DFT-r2SCAN gives lattice diffusion of S in fcc Ir (remark: this method missed its lab check) a migration barrier of the pair of substitutional S and a vacancy on Ir sites of 1.97 eV.